DFT results

V2AgTlO6 (C2/c) by r²SCAN => modulus of rigidity (G) 13.7 GPa, Young modulus 37.3 GPa, transverse contraction ratio 0.36, mass per unit volume 5.45 g/cm³, B 43.3 GPa, universal anisotropy index A^U 1.1
CsMgTiI6 (C2) by r2SCAN+U+rVV10 => electron eff. mass (2° off the (100) normal) 2.9 mₑ, electron mass 2° off the c-axis 25 mₑ, electron effective mass along [010] 43 mₑ
Sr2Au3Al5 (Ibam) by r²SCAN => average Bader volume per Sr atom 18.7 Å³, average Bader volume per Au atom 35.0 Å³, average Bader volume per Al atom 14.0 Å³
Sc5Mg4Zr (P4/mmm) by r²SCAN => average Bader volume per Sc atom 17.9 Å³, average Bader volume per Mg atom 27.2 Å³, average Bader volume per Zr atom 36.4 Å³
Hf2NiRh5 (Pbam) by r²SCAN => intraband plasma frequency 4.59 eV, root-mean-square Fermi velocity 4.09 ×10⁵ m/s, ρ0λ product 10.3 ×10⁻¹⁶ Ω m², min. plasma freq. 4.30 eV, largest principal value of ωp 5.00 eV, ρ × λ (best axis) 9.10 ×10⁻¹⁶ Ω m²
Ta2Fe4O9 (Cc) by r2SCAN+U shifted to the HSE06 gap => long-wavelength index of refraction 2.14, optical permittivity ε_opt 4.59, index of refraction at 589 nm 2.21, optical anisotropy Δn in the long-wavelength limit 0.075, birefringence at 589 nm 0.086, Abbe's number 20
Sn3ZnAg4Sr2 (P-4m2) by r²SCAN => PDOS(EF) of strontium 4d orbitals per eV per atom of Sr 0.61, PDOS(EF) of silver 4d orbitals per eV per atom of Ag 0.072, PDOS(EF) of zinc 3d orbitals per eV per atom of Zn 0.005, PDOS(EF) of tin 5s orbitals per eV per atom of Sn 0.039, PDOS(EF) of tin 5p orbitals per eV per atom of Sn 0.62
RuNi2Ta (P4/mmm) by r²SCAN => E_f -0.3 eV per atom